Simulation summary

Q: What does DD-RSH-CAM give for vanadium (V, which isn't a vacancy) on Zr's site in ZrO2 (Pca21) (remark: this method missed its lab check)?
A: The most positive stable charge state is 1 e.

Q: What does HSE give for magnesium at the aluminum position in YAG garnet (at the 16a Wyckoff position with 6 O nearest neighbours, average distance 1.92 Å) (remark: not checked against measurements)?
A: The most positive stable charge state is 1 e and the lowest stable net charge is -1 e.

Task: estimate the DD-RSH-CAM result for Cu on C's site in 4H-SiC (P63mc) (on the 2a site with 4 Si neighbours at a mean 1.89 Å) (remark: a further charge may be stable; this method missed its lab check).
Answer: most positive stable charge state 3 e

Q: What does HSE give for C on Mo's site in 2H-MoSe2 (P63/mmc)?
A: The most positive stable charge state is 1 e.

Task: estimate the DD-RSH-CAM result for an interstitial hydrogen atom in CuAu-ordered GaAlAs2 (alloy with ordered site occupancies) (remark: a lower state may be missing; this method missed its lab check).
Answer: most positive stable charge state 1 e and lowest stable net charge -1 e

Task: estimate the HSE result for antimony at the hafnium position in triclinic HZO (HfZrO4) (No. 2) (alloy with ordered site occupancies) (remark: this method missed its lab check).
Answer: most positive stable charge state 1 e and lowest stable net charge -1 e